Simulation summary

Calculations on Zr2Al3C4 (zirconium aluminum carbide) (P6_3/mmc, no. 194) with MACE-MPA-0 (machine-learned potential) yield an atomic volume of 12.1 Å³/atom.
Calculations on CdHgZnSe3 (cadmium mercury zinc selenide) (P3m1, no. 156) with PBE+D3(BJ) yield an atomic volume of 27.2 Å³/atom.